DFT results

## Pca2_1 Hf₀.₅Zr₀.₅O₂ (100) slab in vacuum (6 cation layers), polarization along c, alternating Hf and Zr planes, 2 O replaced by NH per 26 Å² cell on each surface
HSE06 on r²SCAN+rVV10 geometries results
remark: this method missed its lab check; sensitive to the arrangement of H; the k-mesh can miss a band edge
ionization energy from the bulk VBM at the positive polar surface: 6.46 eV
ionisation potential from the bulk valence band maximum at the negatively polarised face: 6.64 eV

## substrate-free HfO₂ film 8 cation layers thick, cut parallel to the (011) plane of the monoclinic P21/c crystal, HCl adsorbed on both faces, 1 per 37 Å² on each
r²SCAN+rVV10 results
remark: the same calculation in HSE06 missed its lab check; sensitive to the arrangement of H; the k-mesh can miss a band edge
ionization energy from the bulk VBM averaged over both surfaces: 7.98 eV

## free-standing ZrO₂ slab (parent phase: antipolar orthorhombic Pbca, orientation: (100), cation layers: 6), indexing cell: 10.1 × 5.3 × 5.1 Å, supercell: 2×1, surfaces: bare
one-shot HSE06 on r²SCAN+rVV10 orbitals and geometries results
remark: this method missed its lab check; the k-mesh can miss a band edge
ionization energy from the bulk VBM averaged over both surfaces: 8.98 eV